{"compound": "Y₂Zr₂PbSb", "space_group": "#74", "method": "GAM", "remark": "doubtful", "ΔE_mix vs. P4/nmm YZrPb and P4/nmm YZrSb [meV per atom]": 2.858}